First-principles data

Formula  Symmetry  Case  Functional  Remark  Result
a-Si3N4 surface model with 4.3 NH2 sites and 4.3 NH sites per nm²  -  etch step (*N)3Si(NH2) + HF(g) → (*N)2SiF(NH2) + *NH (HF breaking the Si-N back bond), scission of the 1.77 Å bond at the Si with starting Si-N bonds of 1.72, 1.75, 1.77 and 1.77 Å, in-plane cell area 1.16 nm²  HSE06-D3(BJ)//r2SCAN+rVV10  not checked against measurements; its edge-sharing tetrahedra may be unusually reactive; one patch of a glass that a learned potential made; one site of one small amorphous model; the surface is metastable, as it has a lower form  product energy relative to the separated reactants -1.05 eV
reaction NiCp2(g) + 3 SiH2I2(g) → NiSi2(s) + 2 CpH(g) + SiI2(g) + 4 HI(g)  -  -  ωB97M(2) with measured sublimation enthalpies and rev-vdW-DF2's formation energy of the solid  the same calculation in ωB97M-V missed its lab check  reaction enthalpy at 298 K 2.83 eV
C54 TiSi2 with P substituted on Si sites at the (113) twin boundary  -  1 solute atom per 0.72 nm², axes chosen with a < b < c  RPBE  not checked against measurements; the fracture surfaces are metastable  Rice-Wang change in work of separation per solute atom, solute left in its as-cleaved position (negative if embrittling) -0.45 eV
amorphous Ga2O3  -  O atom (bonded to 3 Ga; 3.60 Å from the defect) at interstitial H (charge +1; as a hydroxyl; nearest metals Ga at 2.5 Å, Ga at 2.7 Å, Ga at 2.8 Å, Ga at 2.8 Å and Ga at 2.8 Å)  LAK on r2SCAN geometries  such values missed their lab check; a learned potential made the glass  ¹⁷O quadrupolar coupling constant C_Q 5.78 MHz
[Ni(H3SiO4)2(H2O)4](aq)  -  octahedral, triplet, ligand bound by 1 O and 1 OH, protonated at O ×5 and coordinated O; ligand, in any protonation state: silicate  B3LYP-D4/C-PCM with 12 explicit outer waters  -  mean length of the bonds between Ni and ligand O 2.062 angstrom; mean bond length from Ni to the ligand's OH 2.119 Å; d_avg(Ni–OH₂) 2.124 angstrom; number of hydrogen bonds donated to outer-sphere water molecules 10; n_HB accepted from outer-shell waters 9
ZnO (zinc oxide)  -  defect pair of a missing zinc atom and a substitutional magnesium impurity at the zinc site, charge -1, spin 1/2, about Cs symmetry, nucleus: Zn with 4 O at 1.92 to 2.01 Å, 2.01 Å from the atom with the most spin  PBEsol on HSE06 geometries  the isotropic part lacks core polarization  ⁶⁷Zn isotropic hyperfine interaction A_iso -12.3 MHz; ⁶⁷Zn dipolar hyperfine coupling T (A∥ = a_iso + 2T) 2.46 MHz
Si–Ge bond breaking mediated by two HF in the SiGe model compound Si(GeH3)(OH)2-GeH3 in water  -  3 more waters included explicitly, 1 mol dm⁻³ etchant with its components already associated, proceeds associatively  PBE0-D3(BJ)/SMD//B3LYP-D4  this method missed its lab check; ωB97M-V's barriers for Ge and SiGe are far above those from measured etch rates  Gibbs free energy barrier at 25 °C (largest rise from the reactants or any preceding minimum) 67.6 kJ/mol; log₁₀(k_TST/s⁻¹) per bond (25 °C, [preassociated etchant] = 1 M) 0.9
amorphous indium gallium zinc oxide with an atomic ratio of In:Ga:Zn = 4:2:3  -  O atom (bonded to 2 In and 1 Zn; 2.98 Å from the defect) at interstitial H (charge +1; as a hydroxyl; nearest metals Zn at 2.4 Å, In at 2.5 Å, Zn at 2.6 Å, In at 2.7 Å and Ga at 3.0 Å)  HSE06 on r2SCAN geometries  such values missed their lab check; a learned potential made the glass  ¹⁷O quadrupolar coupling constant C_Q 4.36 MHz
zinc-blende boron arsenide  -  substitutional phosphorus impurity at the boron site, charge state +1, 1 unpaired electron, free-carrier scattering neglected  PBEsol (partly with r2SCAN force constants) + T-matrix and Boltzmann transport  the same calculation in r2SCAN missed its lab check on dopants that give free carriers; leaves out scattering by the defect's spin or reorientation; rough, as it's largely extrapolated to long waves; rough, as its electronic state depends on the k-points  lattice thermal conductivity at room temperature for a defect concentration of 1 × 10²¹ cm⁻³ 38.8 W/m·K
Cu(111) with an adatom  -  reaction Cu* + HCl(g) + PEt3(g) → CuCl(PEt3)(g) + 0.5 H2(g) at the added Cu atom (originally bonded to 3 Cu), 1.37 nm² cell  r2SCAN+rVV10  not checked against measurements  overall reaction energy per atom removed -1.27 eV
molybdenite (molybdenum disulphide)  P6_3/mmc, hexagonal  substitutional nitrogen impurity at the sulfur site, 2H polytype, at the measured lattice, charge -1, atom: Mo with 1 N at 2.02 Å and 5 S at 2.41 to 2.42 Å, 2.0 Å from the defect  DFT (r2SCAN)  -  net Bader charge on Mo in the ground state 1.39 e; defect-induced change in the Bader charge on molybdenum 0.13 e
Si28B24N54C8H10 model of amorphous SiBCN with 8 at.% hydrogen  -  reaction Si-C + H2 → Si-H + H-C of one molecule with one Si-C bond, at one 1.77 Å bond picked for a low transition state and for a low product, with the attacked Si bonded to 2 N and 1 C, and the leaving C to 1 B and 2 Si at angles of 110° and 117° to the bond  PBE0-D3(BJ) on r2SCAN+rVV10 geometries  the same calculation in r2SCAN+rVV10 missed its lab check on reaction energies; the glass is a bond-switching model; other bonds change too; this glass's gap and easiest reactions may be those of defects; the attacked bond doesn't fully break  reaction energy relative to the gas-phase molecule and the pristine glass (negative = exothermic) -2.18 eV
IrSi  Pnma  free-standing 0.63 nm thick (001) film, 8 atomic layers, both faces Si-terminated and cut 0.89 Å above the next Ir layer, 300 K, current along [010]  DFT (r2SCAN)  not checked against measurements  ballistic electrical conductance per unit transverse length 3.41 G₀/nm; Sharvin conductance per unit area 0.421 ×10¹⁵ S/m²; Sharvin conductance per unit area relative to the bulk value 0.618; conductivity ratio σ/σ_bulk assuming equal, constant relaxation times 0.484
Rh (rhodium metal)  Fm-3m, cubic  B atoms randomly occupying interstitial sites, concentration of 2.9 per 100 host sites, no thermal vibrations, isotropic average  LDA + Kubo-Greenwood on PBEsol geometries  not checked against measurements  ρ_0 4.8 μΩ cm; specific residual resistivity of the defects ρ_0/c 1.7 μΩ cm per % of sites
gas-phase dissociative ionization e⁻ + InH2Et → InHEt + H⁺ + 2 e⁻  -  -  CCSD(T)//ωB97X-D3(BJ)  not checked against measurements  thermodynamic threshold (T = 0 K) 16.61 eV
magnesium–argon neutral-atom pair in isolation  -  lowest-energy electronic solution found, interaction potential in units of the bare nucleus–nucleus Coulomb energy  scalar-relativistic r2SCAN  not checked against measurements  screening function Φ(R = 0.9 Å) 0.0274; screening function Φ(R = 1 Å) 0.0218; screening function Φ(R = 1.1 Å) 0.0171; screening function Φ(R = 1.2 Å) 0.0131; screening function Φ(R = 1.3 Å) 0.00981; screening function Φ(R = 1.4 Å) 0.00726
amorphous indium gallium zinc oxide with an atomic ratio of In:Ga:Zn = 4:1:1  -  In atom (bonded to 5 O and 1 H; to 6 O without the defect; 2.30 Å from the defect) at an O vacancy holding one H (charge +1; as H on metal; the missing O was bonded to 4 In; nearest metals In at 2.0 Å, In at 2.3 Å, In at 2.6 Å, In at 2.6 Å and In at 3.5 Å)  DFT (r2SCAN)  not checked against measurements; a learned potential made the glass; without the cell's charged background, about 0.2 eV higher per unit of positive charge; with the core hole its sign may differ  ΔE_B(In 1s, initial state) with respect to the pristine-film In average 0.09 eV; initial-state In 1s core-level binding energy shift relative to the same atom in the defect-free structure 0.51 eV
SiO2 on Si(001) under 1.5% biaxial tension  -  Si dangling bond (backed by three Si, a centre of the Pb family) near the interface, z = 0.9 Å into Si, with z = 0 at interface 1  hybrid DFT (HSE06)  one site in one model; shallow levels aren't counted  equilibrium trap charge state with E_F at E_v of Si 0.00 e; defect charge state with the Fermi level at the Si conduction band edge -1 e
NiCl2(10-14) surface  -  reaction Ni(SCH3)* + Cl* → Ni vacancy + NiCl(SCH3)(g) at a top Ni atom (originally bonded to 5 Cl), A = 1.44 nm² per surface cell  RPBE//r2SCAN+rVV10  not checked against measurements  desorption energy of the volatile etch product 1.39 eV
baddeleyite-type hafnia  -  lithium at an interstitial site, at the chemical-potential limit giving the lowest formation energy, Δμ(Li) = -0.48 eV (elemental reference)  r2SCAN with HSE06 band edges  a lower state may be missing; not checked against measurements  energy of formation for net charge +1 with the electron chemical potential at the VBM -3.29 eV; formation energy (E_F = E_g/2) -0.45 eV
anatase (titanium dioxide)  -  substitutional vanadium impurity at the titanium site, charge-state-specific ground-state geometry  DD-r2SCAN  not checked against measurements  transition level ε(0/+) measured from the VBM 2.22 eV; d(E_T − E_V)/dp, +1/0 level 5 meV/GPa; pressure coefficient of E_C − ε(+1/0) -7 meV/GPa
a-Si2N2O  -  reaction Si-O + HF → Si-F + H-O of one molecule with one Si-O bond, for one representative 1.64 Å Si–O bond, attacked Si coordinated by 1 O and 3 N, leaving O by 2 Si, Si–O–Si angle 114°  PBE0-D3(BJ) on r2SCAN+rVV10 geometries  a learned potential made the glass  calculated E_g (Γ point, unreacted cell without the molecule) 4.96 eV; calculated Γ-point electronic gap of the cell in the initial state (molecule in place, not yet reacted) 5.05 eV
AlN (aluminum nitride)  -  substitutional phosphorus impurity at the nitrogen site, charge +3, spin 1/2, about C1 symmetry, nucleus: Al with 4 N at 1.87 to 1.91 Å, 4.98 Å from the atom with the most spin  r2SCAN on HSE06 geometries  a lower, rearranged state exists  local spin population from Voronoi analysis 0.008 electrons
gaseous Pt(CO)2(OH2)  -  name: aquadicarbonylplatinum  ωB97X-D3(BJ)  -  Pt partial atomic charge (Hirshfeld) 0.06 e; Hirshfeld charge on each CO ligand -0.08 e; Hirshfeld charge on the aqua ligand 0.11 e